Simulation summary

amorphous Ga2O3, one N2 molecule / transition-state theory on rev-vdW-DF2 on r2SCAN+rVV10 geometries (remark: not checked against measurements; a learned potential made the glass; for the intact gas, which may also react with the glass; uncertain by an order of magnitude or more; a real film may be far more permeable; in some cells one of the path's saddles is unconfirmed, so the barrier may be too low, or a lower path may be missing, or the barrier is only a lower bound for its path) / 5-cell median of log₁₀ permeability at 25 °C in the dilute limit, with permeability in mol·m/(m²·s·Pa): -87.3 / 5-cell median of log₁₀ permeability at 200 °C in the dilute limit, with permeability in mol·m/(m²·s·Pa): -60.9 / 5-cell median of log₁₀ permeability at 400 °C in the dilute limit, with permeability in mol·m/(m²·s·Pa): -47.4